DFT results

Compound & Case & Method & Remark & Principal ²⁹Si hyperfine value (smallest in size) [MHz] & Principal ²⁹Si hyperfine value (middle in size) [MHz] & Principal ²⁹Si hyperfine value (largest in size) [MHz] \\
\hline
Si-I & Ge_Si–N_Si complex, charge 0, spin 1/2, about C3v symmetry, nucleus: Si with 3 Si at 2.34 to 2.35 Å and 1 Ge at 2.37 Å, 2.37 Å from the atom with the most spin, mean of 3 alike & hybrid DFT (HSE06) & sensitive to the k-mesh; the isotropic part lacks core polarization & 0.64 & 7.56 & 9.19 \\